Computed values

Q: What does r²SCAN+rVV10 give for Ba$_4$O$_3$ (P$\bar{4}$3m)?
A: The distance to the next valence band is 2.95 eV.

Task: estimate the r²SCAN+U result for Gd$_3$Fe$_4$CmO$_{12}$ (Pm).
Answer: mean Bader basin volume (Gd) 14.0 Å³, mean Bader basin volume (Fe) 7.3 Å³, mean Bader basin volume (Cm) 16.1 Å³ and mean Bader basin volume (O) 12.1 Å³